Simulation summary

CaAu3In2 in P6/mmm; r2SCAN; field gradient Vzz (Ca): 0.79 ×10²¹ V/m²; field gradient's asymmetry (Ca): 0.00; quadrupole coupling size (Ca): 0.777 MHz; highest NQR line (Ca): 0.166 MHz; field gradient Vzz (In): -9.68 ×10²¹ V/m²; field gradient's asymmetry (In): 0.00
SrGe2I6 in C2/m; r2SCAN+rVV10; field gradient Vzz (Sr): -2.10 ×10²¹ V/m²; field gradient's asymmetry (Sr): 0.68; quadrupole coupling size (Sr): 15.5 MHz; highest NQR line (Sr): 2.49 MHz; field gradient Vzz (Ge): -0.78 ×10²¹ V/m²; field gradient's asymmetry (Ge): 0.44
PbMo3O6(PO4)2 in P2_1/m; r2SCAN+U; field gradient Vzz (Pb): -5.44 ×10²¹ V/m²; field gradient's asymmetry (Pb): 0.39
LaFeAsO in P4/nmm; r2SCAN; field gradient Vzz (As): -2.47 ×10²¹ V/m²; field gradient's asymmetry (As): 0.22; quadrupole coupling size (As): 18.6 MHz; highest NQR line (As): 9.36 MHz; field gradient Vzz (O): 0.96 ×10²¹ V/m²; field gradient's asymmetry (O): 0.57
Ag3AuO2 in R-3m; r2SCAN; field gradient Vzz (Ag): -20.1 ×10²¹ V/m²; field gradient's asymmetry (Ag): 0.06; field gradient Vzz (O): 3.17 ×10²¹ V/m²; field gradient's asymmetry (O): 0.00; quadrupole coupling size (O): 1.96 MHz; highest NQR line (O): 0.589 MHz
MgHfZrCu in P4mm; r2SCAN; field gradient Vzz (Cu): -1.23 ×10²¹ V/m²; field gradient's asymmetry (Cu): 0.00; quadrupole coupling size (Cu): 6.54 MHz; highest NQR line (Cu): 3.27 MHz
K3NpO4(O2) in P2_1/c; r2SCAN; field gradient Vzz (Np): 65.9 ×10²¹ V/m²; field gradient's asymmetry (Np): 0.86
LaZn3Ga3 in P2_1/m; r2SCAN; field gradient Vzz (La): -3.00 ×10²¹ V/m²; field gradient's asymmetry (La): 0.81; quadrupole coupling size (La): 15.0 MHz; highest NQR line (La): 2.98 MHz
BaAg2S2 in P-3m1; r2SCAN; field gradient Vzz (S): -0.018 ×10²¹ V/m²; field gradient's asymmetry (S): 0.00; quadrupole coupling size (S): 0.030 MHz; highest NQR line (S): 0.015 MHz
Cr4GeC2S in P-6m2; r2SCAN; field gradient Vzz (S): 3.87 ×10²¹ V/m²; field gradient's asymmetry (S): 0.00; quadrupole coupling size (S): 6.50 MHz; highest NQR line (S): 3.25 MHz
Ti3S in I-4; r2SCAN; field gradient Vzz (S): 1.68 ×10²¹ V/m²; field gradient's asymmetry (S): 0.50; quadrupole coupling size (S): 2.81 MHz; highest NQR line (S): 1.46 MHz
C6H8N4O2 in P2_1/c; r2SCAN+rVV10; field gradient Vzz (O): -14.9 ×10²¹ V/m²; field gradient's asymmetry (O): 0.21; quadrupole coupling size (O): 9.23 MHz; highest NQR line (O): 2.74 MHz